Computed values

(212) tetragonal Ta₂OsB₂ surface (space group P4/mnc, No. 128) / DFT (r2SCAN) / work function: 4.43 eV
iridarsenite (IrAs2) (space group P21/c) / r2SCAN, under hydrostatic pressure / bulk modulus under hydrostatic pressure: 167 GPa